When BaAgNiP2(100) surface [I-4m2] (8.2 Å thick film) is calculated with DFT (PBEsol), the surface energy is 0.67 J/m2.
We ran RPBE on Nb2AsP(010) surface [Imm2] (5.1 Å thick film) (remark: doubtful: it includes the strain energy of another functional's geometry) and found that its surface energy is 2.27 J/m2.
When the (110) surface of Cs2PtH6 [Fm-3m] (9.4 Å film) is calculated with DFT (PBEsol), the surface energy is 0.17 J/m2.
We ran DFT (PBE) on Sb4Se3Te3(010) surface [C2/m] (8.3 Å thick film) (remark: doubtful: it includes the strain energy of another functional's geometry) and found that its surface energy is 0.20 J/m2.
We ran revPBE on the (001) surface of HfNi4As2 [P42/mnm] (9.4 Å film) (remark: doubtful: it includes the strain energy of another functional's geometry) and found that its surface energy is 1.48 J/m2.
We ran optB88-vdW on CaLaCu4Ge4(010) surface [C2/m] (8.4 Å thick film) (remark: doubtful: it includes the strain energy of another functional's geometry) and found that its surface energy is 1.25 J/m2.
When AgCuS(010) surface [Cmcm] (13.4 Å thick film) is calculated with r2SCAN meta-GGA, the surface energy is 0.44 J/m2.
When HfNi2Sb(10-10) surface [P6_3/mmc] (11.0 Å thick film) is calculated with SevenNet-0 (machine-learned potential), the surface energy is 1.64 J/m2.
We ran DFT (PBEsol) on AuAg3(0001) surface [P6_3/mmc] (4.7 Å thick film) and found that its surface energy is 0.97 J/m2.
When CoCuSbAs(11-20) surface [P3m1] (3.8 Å thick film) is calculated with MACE-MPA-0 (machine-learned potential), the surface energy is 0.58 J/m2.
When ZrPtGe2(100) surface [Pmn2_1] (8.2 Å thick film) is calculated with vdW-DF-cx (remark: doubtful: it includes the strain energy of another functional's geometry), the surface energy is 1.53 J/m2.
We ran revPBE on MnP-type PtGe(010) surface (9.2 Å thick film) (remark: doubtful: it includes the strain energy of another functional's geometry) and found that its surface energy is 1.08 J/m2.
We ran DFT (PBEsol) on dhcp Co(0001) surface (9.9 Å thick film) and found that its surface energy is 2.51 J/m2. As measured, Co (phase not stated) has a mean surface energy of 2.282 J/m² (high temperature, printed temperature unit doubtful).
When the (0001) surface of Fe2PtNi9 [P-3m1] (12.4 Å film) is calculated with DFT (PBE), the surface energy is 2.09 J/m2.
When Hf3NbC4(11-20) surface [R-3m] (8.1 Å thick film) is calculated with DFT (PBE), the surface energy is 3.39 J/m2.
When MgTiB4(11-20) surface [P6/mmm] (9.0 Å thick film) is calculated with DFT (PBEsol) (remark: doubtful: it includes the strain energy of another functional's geometry), the surface energy is 3.58 J/m2.